## Rb2RhF6 [P-3m1]
r2SCAN and HSE06 results
max. polar LO freq.: 631 cm⁻¹

## Ti6O [P-31c]
r2SCAN results
plasma frequency along the a axis: 2.1 eV
Drude plasma energy ħω_p in the c direction: 2.2 eV

## rhombohedral AlCr3Mg2S8 [R-3m, rhombohedral]
r2SCAN and HSE06 results
ε_∞: 6.18
ionic permittivity: 3.53
refractive index n: 2.49
double refraction: 0.117
normal-incidence reflectivity from ε_∞: 0.182
electronic polarisability: 39.8 Å³ per formula unit

## ScZr3F15 [R-3c]
r2SCAN results
ε_∞: 2.66
ionic permittivity: 7.74
refractive index n: 1.63
double refraction: 0.001
normal-incidence reflectivity from ε_∞: 0.057
electronic polarisability: 19.8 Å³ per formula unit